formula	symmetry	case	theory	remark	result
dimerized 2×1 (100) surface of Si0.5Ge0.5 with one hydrogen atom chemisorbed on each dimer atom	-	band of the skeletal bend at N bonded to two C and Hf (mixed with the skeletal bend at Hf bonded to three N and Si; 3 modes per cell) at the reacting site after the step Si-H* + Hf(NEtMe)4 → Si-Hf(NEtMe)3* + HNEtMe, slab model with a cell area of 1.2 nm²	r2SCAN+rVV10	not checked against measurements; one random arrangement of the alloy; the product may have lower forms	IR intensity per cell with the field normal to the surface 13 km/mol
monoclinic HfO2	P21/c, No. 14	tungsten replacing hafnium complexed with silicon replacing hafnium, total magnetic moment 1 μB for q = -1 and 2 μB for q = -2, metastable configuration at q = -1	HSE	may be a broken-symmetry spin state	mass-weighted lattice relaxation ΔQ between the -1 and -2 charge states 3.71 amu^½ Å; largest shift in atomic position between the relaxed -1 and -2 charge states 0.35 Å
RhSi	Pnma, No. 62	He bound to the Rh vacancy, He coordination: 6 Si + 4 Rh	r²SCAN	-	smallest ħω of the three localized He modes in a rigid host lattice 51 meV; He LVM energy (middle of 3 modes, fixed host) 70 meV; energy of the highest of the three local vibrational modes of He in a frozen host lattice 80 meV
amorphous gallium-zinc oxide (2:1 Ga:Zn)	-	O atom (bonded to 3 Ga; 2.97 Å from the defect) at an O vacancy holding two H (charge 0; as two H on metals; the missing O was bonded to 2 Ga and 2 Zn; nearest metals Zn at 1.7 Å, Ga at 2.0 Å, Ga at 2.2 Å, Zn at 2.4 Å and Zn at 3.5 Å)	r²SCAN	such values missed their lab check; a learned potential made the glass	¹⁷O quadrupolar coupling constant C_Q 5.37 MHz; asymmetry parameter η of the electric field gradient tensor 0.50
hydroxylated α-Al2O3(0001) surface with 5.1 nm⁻² terminal and 5.1 nm⁻² bridging OH	-	reaction O-H* + WF6 → O-WF5* + HF (first ligand exchange), computational cell spanning 1.37 nm^2	r2SCAN+rVV10	-	position of the slab's highest filled level on the vacuum scale following the reaction and release of any volatile product -7.78 eV; slab LUMO energy relative to vacuum after the reaction step (any gaseous product removed) -5.12 eV; μ_after − μ_before for the surface in this step (per cell, outward component, without any gaseous product) -0.24 e Å
MoS2 (monolayer)	-	one impact of a neutral 25 eV Xe atom, incident along the normal, aimed at a point 0.1 Å from the highest Mo atom, on a line that passes 1.77 Å from S at the top and 1.80 Å from S at the top, slab at 0 K	r2SCAN molecular dynamics	one trajectory, not a mean	maximum depth d_max of Xe below the topmost host atom (negative above it) -0.32 Å; closest-approach distance r_min of the projectile to any molybdenum atom 2.23 Å; closest-approach distance r_min of the projectile to any sulfur atom 2.35 Å; maximum E_recoil over all S atoms of the slab 1.50 eV; maximum E_recoil over all Mo atoms of the slab 2.82 eV
HfO2/Si(001) stack	-	Si atom (bonded to 4 Si at 2.41 to 2.54 Å; 0.8 Å from the defect's centre; 4.0 Å into the Si from the interface) at a Si vacancy (charge -1; spin moment 1 μB; 4.6 Å into the Si from the interface) in a stack	HSE06 ΔSCF	atoms' shifts narrowly missed their lab check; one small model of the interface; the mean of any spin-split line; atoms move off their sites; the frozen core made Si's shifts 12% too large in test molecules	Si 2p core-level shift relative to the mean binding energy inside defect-free Si 0.30 eV
amorphous InGaZnO_x (In/Ga/Zn molar ratio 3/2/1)	-	O atom (bonded to 3 In; 3.05 Å from the defect) at interstitial H (charge -1; as a hydroxyl; nearest metals Ga at 2.6 Å, In at 2.7 Å, In at 2.8 Å, In at 3.0 Å and In at 3.4 Å)	r²SCAN	not checked against measurements; a learned potential made the glass; it may ionize in a larger cell; metals trap two of the electrons, and in HSE06 such forms are almost never as stable as charge +1; without the cell's charged background, about 0.2 eV higher per unit of positive charge; with the core hole its sign may differ	initial-state O 1s core-level shift (CLS) from the mean O binding energy in the defect-free film -0.05 eV; O 1s binding energy shift in the initial-state approximation, relative to the same atom without the defect -0.02 eV